monoclinic SrGeV2O8 [C2/c, No. 15] was studied in r²SCAN, where its nearest-neighbour V–O distance equals 1.65 Å, its nearest-neighbour Ge–O distance equals 1.86 Å and its nearest-neighbour Sr–O distance equals 2.57 Å. triclinic C15H15N5O3Zn [P-1, No. 2] was studied in r²SCAN+rVV10, where its nearest-neighbour N–H distance equals 1.03 Å, its nearest-neighbour C–H distance equals 1.08 Å, its nearest-neighbour C–O distance equals 1.26 Å, its nearest-neighbour C–N distance equals 1.29 Å, its first-neighbor distance r(C–C) equals 1.37 Å and its nearest-neighbour Zn–N distance equals 2.00 Å. trigonal CdPtUO6 [P-31c, No. 163] was studied in r²SCAN, where its nearest-neighbour Pt–O distance equals 2.02 Å, its nearest-neighbour U–O distance equals 2.09 Å and its nearest-neighbour Cd–O distance equals 2.30 Å. hexagonal Sr2Mg2GeSi [P-6m2, No. 187] was studied in r²SCAN, where its nearest-neighbour Mg–Ge distance equals 2.67 Å, its nearest-neighbour Mg–Si distance equals 2.67 Å and its nearest-neighbour Sr–Mg distance equals 3.45 Å. tetragonal Ac2ReO5 [I4/m, No. 87] was studied in r²SCAN, where its nearest-neighbour Re–O distance equals 1.93 Å and its nearest-neighbour Ac–O distance equals 2.50 Å. YCoGa2 [Pnma] was studied in r²SCAN, where its nearest-neighbour Co–Ga distance equals 2.45 Å and its nearest-neighbour Y–Co distance equals 2.90 Å. Within r²SCAN, monoclinic KCoVS3 [P2_1/m, No. 11] is found to have a nearest-neighbour Co–S distance of 2.21 Å, a nearest-neighbour V–S distance of 2.41 Å and a nearest-neighbour K–S distance of 3.12 Å. tetragonal Cs3NiH5 [P4/mbm, No. 127] was studied in r²SCAN, where its nearest-neighbour Ni–H distance equals 1.53 Å and its nearest-neighbour Cs–H distance equals 2.95 Å.